{"formula": "CdCuAl₂", "sg": "P3̄m1", "xc": "PET-MAD-S 1.6 (machine-learned potential)", "E_f [eV atom⁻¹]": 0.0}
{"formula": "CdSn3O4", "sg": "P4mm", "xc": "MACE-MPA-0 (machine-learned potential)", "remark": "doubtful: it includes the strain energy of another functional's geometry", "E_f [eV atom⁻¹]": -1.3}
{"formula": "Pd₄PtGe", "sg": "P6̄m2", "xc": "PBEsol", "E_f [eV atom⁻¹]": -0.2}
{"formula": "La₂O₃", "sg": "Pnma", "xc": "LDA", "remark": "doubtful: it includes the strain energy of another functional's geometry", "E_f [eV atom⁻¹]": -3.7, "lab value": "La2O3 (P-3m1): formation enthalpy -1794.1 kJ/mol (298 K)"}
{"formula": "FeCoF₄", "sg": "Cmmm", "xc": "r2SCAN", "remark": "doubtful: it includes the strain energy of another functional's geometry", "E_f [eV atom⁻¹]": -2.3}
{"formula": "YScIr₄", "sg": "F4̄3m", "xc": "PBE", "remark": "doubtful: it includes the strain energy of another functional's geometry", "E_f [eV atom⁻¹]": -0.7}
{"formula": "RuCo2NiSi8", "sg": "Pmmm", "xc": "PBE", "remark": "doubtful: it includes the strain energy of another functional's geometry", "E_f [eV atom⁻¹]": -0.3}
{"formula": "NbW₃S₈", "sg": "P6̄m2", "xc": "PBE+D3(BJ)", "E_f [eV atom⁻¹]": -1.0}